{"formula": "bare Co(0001)", "case": "surface Co atom (bonded to 9 Co, and to Cl and Hf of the adsorbate; 0.1 Å above the adsorbate-free surface's top heavy atom; one of 2 alike) beside intact adsorbed HfCp2Cl2, coverage 1.19 per nm²", "xc": "PBEsol ΔSCF on r²SCAN+rVV10 geometries", "remark": "its lab check passed, but had no case like this; about the mean of a spin-split line", "Co 2p3/2 BE shift from the substrate signal [eV]": -0.22}